Simulation summary

With r²SCAN+U with independent particles and r²SCAN+U's gap, at long wavelengths, we obtain for Cu2NiTeO6 [I2_12_12_1] a long-wavelength birefringence in the independent-particle approximation of 0.021 and a static refractive index in the independent-particle approximation of 2.23.
Calculations on Mg2MnWO6 [R3] with r²SCAN+U with independent particles and r²SCAN+U's gap, at long wavelengths yield a long-wavelength birefringence in the independent-particle approximation of 0.019 and a static refractive index in the independent-particle approximation of 2.20.
With r²SCAN+rVV10 with independent particles and HSE06's gap, at long wavelengths, we obtain for CuMnInSe3 [P-4] a long-wavelength birefringence in the independent-particle approximation of 0.054 and a static refractive index in the independent-particle approximation of 2.74.
With r²SCAN with independent particles and HSE06's gap, at long wavelengths, we obtain for KNaNbOF5 [P4/nmm] a long-wavelength birefringence in the independent-particle approximation of 0.128 and a static refractive index in the independent-particle approximation of 1.48.
Calculations on Li2BaTe2 [P-3m1] with r²SCAN+rVV10 with independent particles and HSE06's gap, at long wavelengths yield a long-wavelength birefringence in the independent-particle approximation of 0.022 and a static refractive index in the independent-particle approximation of 2.27.
With an independent-particle absorption spectrum (r²SCAN+rVV10, shifted to G0W0's gap), we obtain for alpha-As2Te3 [C2/m] a long-wavelength birefringence in the independent-particle approximation of 1.426, a polarization anisotropy of the absorption onset of 0.20 eV, a static refractive index in the independent-particle approximation of 5.44, a high-frequency dielectric constant ε∞ in the independent-particle approximation of 29.63, a theoretical maximum solar cell efficiency for a film 100 nm thick of 20.7 % and a calculated absorption onset offset E_onset − Eg of 0.10 eV. In the lab, As2Te3 (phase not stated) shows a refractive index of 3.8 (film, wavelength 1-8 um).
With r²SCAN+rVV10 with independent particles and HSE06's gap, at long wavelengths, we obtain for CsSb2S4 [P-1] a long-wavelength birefringence in the independent-particle approximation of 0.368 and a static refractive index in the independent-particle approximation of 2.69.
With r²SCAN with independent particles and HSE06's gap, at long wavelengths, we obtain for CaHf(BO3)2 [R-3] a long-wavelength birefringence in the independent-particle approximation of 0.065 and a static refractive index in the independent-particle approximation of 1.75.
Calculations on K2AgIrBr6 [P-3m1] with r²SCAN+rVV10 with independent particles and HSE06's gap, at long wavelengths yield a long-wavelength birefringence in the independent-particle approximation of 0.023 and a static refractive index in the independent-particle approximation of 1.93.
Calculations on Cs2LiNbS4 [Fddd] with r²SCAN+rVV10 with independent particles and HSE06's gap, at long wavelengths yield a long-wavelength birefringence in the independent-particle approximation of 0.058 and a static refractive index in the independent-particle approximation of 2.04.
With r²SCAN with independent particles and HSE06's gap, at long wavelengths, we obtain for HfZr2N4 [Cmcm] a long-wavelength birefringence in the independent-particle approximation of 0.398 and a static refractive index in the independent-particle approximation of 3.16.
Calculations on Al2VO5 [Cmcm] with r²SCAN+U with independent particles and r²SCAN+U's gap, at long wavelengths yield a long-wavelength birefringence in the independent-particle approximation of 0.064 and a static refractive index in the independent-particle approximation of 2.13.
Calculations on Ba3SiO5 [I4/mcm] with r²SCAN with independent particles and HSE06's gap, at long wavelengths yield a long-wavelength birefringence in the independent-particle approximation of 0.009 and a static refractive index in the independent-particle approximation of 1.84.
Calculations on In2SnTe [I-42d] with r²SCAN with independent particles and HSE06's gap, at long wavelengths yield a long-wavelength birefringence in the independent-particle approximation of 0.098 and a static refractive index in the independent-particle approximation of 3.70.
With r²SCAN with independent particles and HSE06's gap, at long wavelengths, we obtain for BGGSe [P1] a long-wavelength birefringence in the independent-particle approximation of 0.078 and a static refractive index in the independent-particle approximation of 2.53.
With r²SCAN with independent particles and HSE06's gap, at long wavelengths, we obtain for stibioclaudetite (SbAsO3) [P2_1/c] a long-wavelength birefringence in the independent-particle approximation of 0.077 and a static refractive index in the independent-particle approximation of 2.07.